Computed values

O-site Cl in amorphous In-Ga mixed oxide ([In]:[Ga] = 1:5), avg. over sites by HISS (remark: a learned potential made the glass; not checked against measurements; a lower hop is often missed; one hop doesn't show how mobile it is; the sites that gave a value needn't be typical) => lowest energy barrier for one Cl jump between sites at charge state +1 2.27 eV
interstitial oxygen in amorphous gallium zinc oxide (Ga:Zn = 1:1), avg. over sites by DD-PBE0 (remark: a learned potential made the glass; not checked against measurements; a lower hop is often missed) => lowest single-hop barrier (charge -2, the spare oxide ion moves on) 0.88 eV
a-InGaZnO (In:Ga:Zn = 5:1:6) with one O atom replaced by Cl, avg. over sites by r2SCAN (remark: a learned potential made the glass; not checked against measurements; a lower hop is often missed; one hop doesn't show how mobile it is; the sites that gave a value needn't be typical) => lowest energy barrier for one Cl jump between sites at charge state +1 1.50 eV
O_i defect in amorphous In-Ga-Zn oxide, cation ratio In:Ga:Zn = 1:3:6, mean over 3 sites with 1 In + 2 Ga around the defect's anion by HSE06 (remark: a learned potential made the glass; not checked against measurements; it may sooner change its charge at some sites; a lower hop is often missed) => lowest single-hop barrier (charge -2, the spare oxide ion moves on) 1.26 eV
N2_i molecule in a-In-Ga-Zn-O at an In:Ga:Zn atomic ratio of 2:3:1, mean over near-void sites by HSE06 (remark: a learned potential made the glass; not checked against measurements; a lower hop is often missed; one hop doesn't show how mobile it is) => minimum E_a for one intersite jump of N2 (q = 0) 2.12 eV
an interstitial N2 molecule in amorphous Ga-Zn oxide (Ga:Zn = 2:1), mean over sites beside voids by DD-PBE0 (remark: a learned potential made the glass; not checked against measurements; a lower hop is often missed; one hop doesn't show how mobile it is) => minimum E_a for one intersite jump of N2 (q = 0) 1.41 eV
F on O's site in amorphous Ga2O3, mean over sites by DD-PBE0 (remark: a learned potential made the glass; not checked against measurements; a lower hop is often missed; one hop doesn't show how mobile it is) => lowest energy barrier for one F jump between sites at charge state +1 1.41 eV
H at an O vacancy site in amorphous In Ti oxide with In and Ti in the atomic ratio 5:1, avg. over sites by HISS (remark: a learned potential made the glass; not checked against measurements; in r2SCAN it would probably ionise first at some sites) => lowest E_b, metal-bound H → OH, single hop, charge +1 1.31 eV, smallest activation energy for an elementary H jump between metal cations, charge state +1 1.43 eV